gaseous SiCl3(NCO) (name: trichloro(isocyanato)silane) was studied in ωB97M-V//ωB97X-D3(BJ), where its Cl 3p AO contribution to the excess-electron MO (optimized anion) equals 38 %, its Si 3s AO contribution to the excess-electron MO (optimized anion) equals 29 %, its Si 3p AO contribution to the excess-electron MO (optimized anion) equals 24 %, its residual weight of the relaxed anion's extra-electron orbital after projecting out the occupied free-atom shells equals 5 % and its RMS radius of the excess-electron orbital in the relaxed anion equals 2.1 Å. Within DFT-HSE06, interstitial Mo in YAG (Y3Al5O12) (Ia-3d) is found to have a distance between Mo and its nearest neighbor O in the 0 charge state of 2.16 Å. the gas-phase ligand exchange Ru(MeCp)2 + AlH3 → RuH(MeCp) + AlH2(MeCp) was studied in r²SCAN-D4//ωB97X-D3(BJ) (remark: not checked against measurements), where its molar reaction enthalpy Δ_rH at T = 298 K equals 266.1 kJ mol⁻¹. a zero-bias MIM junction of FE Hf₀.₅Zr₀.₅O₂(001) (Pca2_1) with Mo(110) on both sides (8-cation-layer ordered-alloy film, bcc-Mo electrodes strained to the film lattice, monodomain, sharp interfaces, P relative to cubic fluorite, topmost cation layer fully substituted with Al, 1/2 O vacancies at the top interface per cation in that layer, P pointing away from the top electrode) was studied in RPBE on r²SCAN+rVV10 geometries (remark: not checked against measurements), where its shift in the top-electrode electron injection barrier, referenced to the stoichiometric interface equals 1.04 eV. Within PW6B95-D3(BJ)//ωB97X-D3(BJ), the formation of WH(O)(OH)Cl₂ from WO₂Cl₂ and H₂ via gas-phase addition (remark: not checked against measurements) is found to have a molar reaction enthalpy Δ_rH at T = 298 K of 40.1 kJ mol⁻¹. Bis(cyclopentadienyl)ruthenium adsorbed on amorphous SiO₂ film surface with an areal OH density of 4.1/nm² (lateral cell area: 1.45 nm²) was studied in HSE06-D3(BJ)//r²SCAN+rVV10 (remark: not checked against measurements; one patch of a glass that a learned potential made; the slab has a lower form), where its molecular ΔE_ads (negative for binding) equals -1.07 eV. Within TASK, an N vacancy near the interface of pseudomorphic Al0.25Ga0.75N on GaN(0001) (6.0 Å into the Al0.25Ga0.75N from interface 1, the Ga face, (0001), of GaN against Al0.25Ga0.75N, at a site bonded to 1 Al + 3 Ga) (remark: one site in one model; shallow levels aren't counted) is found to have a most stable defect charge state with the Fermi energy at the valence-band maximum of GaN of 3 e and a stable charge state for the Fermi level at the GaN conduction band minimum of -1 e. An O atom (bonded to 1 In, 2 Ga and 1 Zn; 3.20 Å from the defect) at an O vacancy holding two H (charge +2; as one H on metal and a hydroxyl; the missing O was bonded to 3 In and 1 Ga; nearest metals Ga at 1.7 Å, In at 2.3 Å, In at 2.6 Å, In at 2.9 Å and In at 3.3 Å) in In-Ga-Zn oxide (amorphous, 3:1:1 metal atomic ratio) was studied in DFT-r2SCAN (remark: such values missed their lab check; a learned potential made the glass), where its oxygen-17 quadrupolar coupling C_Q equals 4.56 MHz and its electric-field-gradient (EFG) asymmetry η equals 0.28. Within r²SCAN+rVV10, interstitial Mo inside the layer in free-standing monolayer MoS2 (2H) under 2% biaxial compression is found to have a thermodynamically stable charge state with the Fermi level at mid-gap of 0.00 e. the gas-phase ion-pair formation e⁻ + HfPh(OMe)3 → Hf(OMe)3⁺ + Ph⁻ + e⁻ was studied in r²SCAN-D4//ωB97X-D3(BJ) (remark: not checked against measurements), where its E_th (thermochemical, 0 K) equals 8.71 eV. Within DFT-PBEsol, Zn at the Σ7 (21-30)[0001] symmetric tilt grain boundary in hcp Ru (1.64 solute atoms per nm²) (remark: the same calculation in r2SCAN missed its lab check) is found to have a ΔE_seg of the lowest-energy segregation site vs. the most stable bulk Ru site (negative = favourable) of -0.92 eV. the gas-phase dissociative ionization e⁻ + Ag(Me-amd) → Ag + Me-amd⁺ (rearranged) + 2 e⁻ (Me-amd: N,N'-dimethylacetamidinato) was studied in r²SCAN-D4//ωB97X-D3(BJ) (remark: not checked against measurements), where its E_th (thermochemical, 0 K) equals 10.04 eV.